Computed values

According to r²SCAN+DMFT at 600 K with a fixed double counting, paramagnetic, from the conductivity under 0.5 eV, Fe6Ga2Al (space group C2/m) has a ħω_p (DMFT, σ(ω) integrated from 0 to 0.5 eV) of 4.00 eV.